First-principles data

[HSE] Sr₃YCrO₆ (R3̄c, no. 167): theoretical VBM–CBM gap = 4.67 eV
[r²SCAN] Cu₇P₁₂S₉Br₇ (P6₃mc, no. 186): average partial charge on copper by Bader partitioning = 0.50 e, average partial charge on phosphorus by Bader partitioning = 0.49 e, average partial charge on sulfur by Bader partitioning = -0.61 e, average partial charge on bromine by Bader partitioning = -0.56 e
[r2SCAN+rVV10] Na3AmSb2 (P-3m1): occupation n_6d per Am atom = 1.9, occupation n_5f per Am atom = 6.7, normalized first moment of the occupied Am 5f projected density of states about EF = -0.56 eV, occupation n_5s per Sb atom = 1.6, normalized first moment of the occupied Sb 5s projected density of states about EF = -8.39 eV, occupation n_5p per Sb atom = 4.1
[r²SCAN] V₄SiC₂ (Cmcm, no. 63): optical dielectric constant (real part, 633 nm) = -0.88, absorptive part ε2 of the complex permittivity for 633 nm light = 22
[r2SCAN+rVV10] La₄S₃ (R3̄m, no. 166): nearest-neighbour La–S distance = 2.91 angstrom
[r2SCAN+rVV10] C5H8O3 (C2/c): occupation n_2p per C atom = 2.7, band center ε_2p − E_VBM of occupied C states = -3.79 eV, occupation n_1s per H atom = 0.7, band center ε_1s − E_VBM of occupied H states = -3.76 eV, occupation n_2p per O atom = 4.5, band center ε_2p − E_VBM of occupied O states = -3.03 eV
[r²SCAN] Ba₃HfTa₄O₁₅ (Pc, no. 7): occupation n_2p per O atom = 5.0, band center ε_2p − E_VBM of occupied O states = -2.39 eV
[r2SCAN+rVV10] Pb₂LaAgS₄ (Cmcm, no. 63): zz component of the Ag electric-field-gradient tensor in its principal axis system = -4.54 ×10²¹ V/m², EFG asymmetry parameter η at the Ag site = 0.65, zz component of the Pb electric-field-gradient tensor in its principal axis system = -1.08 ×10²¹ V/m², EFG asymmetry parameter η at the Pb site = 0.84, zz component of the La electric-field-gradient tensor in its principal axis system = -13.6 ×10²¹ V/m², EFG asymmetry parameter η at the La site = 0.33
[r²SCAN] Pd₆In₅Sn (Cmmm, no. 65): spectral width of the hyperbolic regime = 0.00 eV, average interband ε₂ between 800 and 2500 nm = 17
[r2SCAN+U] CaMnGe2O6 (C2/c): theoretical smallest direct gap = 2.21 eV
[r²SCAN] Hf₅AlPb₂ (I4/mcm, no. 140): Hf 5d projected DOS at the Fermi level (states/eV per Hf atom) = 1.08, Al 3p projected DOS at the Fermi level (states/eV per Al atom) = 0.14, Pb 6s projected DOS at the Fermi level (states/eV per Pb atom) = 0.010, Pb 6p projected DOS at the Fermi level (states/eV per Pb atom) = 0.12
[r²SCAN] NiCu₇ (Fm3̄m, no. 225) (remark: metallic, and in good metals electrons carry most of the heat): electronic heat conductivity λe at 300 K by the Wiedemann–Franz–Lorenz law = 260 W/(m K), Pugh's ratio B/G = 2.74, longitudinal speed of sound = 5.25 km/s, shear-wave speed cs = 2.60 km/s, mean sound velocity vm = 2.92 km/s, Debye characteristic temperature = 388 K, minimum lattice thermal conductivity κ_min = 1.2 W/(m K)
[r²SCAN] NaMgGa(SO₄)₃ (R3c, no. 161): abs(CQ) for Mg = 0.917 MHz, max. NQR freq. (Mg) = 0.275 MHz, zz component of the Ga electric-field-gradient tensor in its principal axis system = -0.067 ×10²¹ V/m², EFG asymmetry parameter η at the Ga site = 0.00, abs(CQ) for Ga = 0.277 MHz, max. NQR freq. (Ga) = 0.139 MHz
[r²SCAN] La₃Ni₂PtSn₃ (P6̄2m, no. 189): occupation n_5d per La atom = 2.3, normalized first moment of the occupied La 5d projected density of states about EF = -2.48 eV, occupation n_4f per La atom = 0.2, normalized first moment of the occupied La 4f projected density of states about EF = -1.74 eV, occupation n_3d per Ni atom = 8.9, normalized first moment of the occupied Ni 3d projected density of states about EF = -1.83 eV
[r²SCAN] Y₅RuIr₂ (Pbam, no. 55): total DOS at the Fermi energy calculated with SOC = 0.62 per eV per atom, SOC-corrected cohesive energy = 5.48 eV atom⁻¹
[r²SCAN] Co₂₁B₆Sb₂ (Fm3̄m, no. 225): density of states at the Fermi level = 0.88 per eV per atom
[r2SCAN+U] Cu₃ZnNi₄O₁₂ (Im3̄, no. 204): Js = 0.19 T, spin polarisation P(EF) = 100 %
[r²SCAN] CaEu₂SbO₆ (P2₁/c, no. 14): mean Bader basin volume V_Bader of Ca = 11.0 Å^3, mean Bader basin volume V_Bader of Eu = 16.6 Å^3, mean Bader basin volume V_Bader of Sb = 8.8 Å^3, mean Bader basin volume V_Bader of O = 14.0 Å^3
[r²SCAN] Ca₃Ag₂Ga₉ (Immm, no. 71): Ca 3d projected DOS at the Fermi level (states/eV per Ca atom) = 0.17, Ag 4d projected DOS at the Fermi level (states/eV per Ag atom) = 0.037, Ga 4s projected DOS at the Fermi level (states/eV per Ga atom) = 0.031, Ga 4p projected DOS at the Fermi level (states/eV per Ga atom) = 0.15
[r²SCAN] BaYBS₄ (P2₁/m, no. 11): energy separation between the two highest valence bands = 0.40 eV
[r²SCAN] V₈Mn₂Co (C2/m, no. 12): enthalpy of formation = -0.10 eV atom⁻¹
[r²SCAN] TlMnRhSe₃ (Cmcm, no. 63): occupation n_6s per Tl atom = 1.9, band center ε_6s − E_VBM of occupied Tl states = -5.14 eV, occupation n_6p per Tl atom = 1.0, occupation n_3d per Mn atom = 5.4, band center ε_3d − E_VBM of occupied Mn states = -2.78 eV, occupation n_4d per Rh atom = 8.0
[r2SCAN+U shifted to the HSE06 gap] TlFeTeO₆ (P3̄1c, no. 163): ordinary refractive index at 589 nm = 2.33, refractive index nc at 589 nm = 2.27
[r²SCAN] Mg₅Zn₆ (Cmmm, no. 65): C11 = 141 GPa, C12 = 35.7 GPa, C13 = 29.3 GPa, C22 = 141 GPa, C23 = 28.5 GPa, C33 = 85.3 GPa